First-principles data

| Compound | Symmetry | Method | Elastic constant C33 [GPa] | Elastic constant C44 [GPa] | Poisson's ratio (Hill average) | Longitudinal speed of sound in a polycrystal [km/s] | Transverse speed of sound in a polycrystal [km/s] | Elastic Debye temperature [K] |
|---|---|---|---|---|---|---|---|---|
| AgTl₅ | I4/mcm | DFT (PBEsol) | 55.79 | 5.60 | 0.425 | 2.000 | 0.722 | 81.04 |